Simulation summary

yttrium scandium aluminum nitride YSc₂AlN₄ (No. 25) by PBEsol (remark: doubtful: the cell and its end members may not have kept one structure) → excess enthalpy over a mechanical mixture of Pmmm YSc₃N₄ and Pmmm YAl₃N₄ 65.03 meV atom⁻¹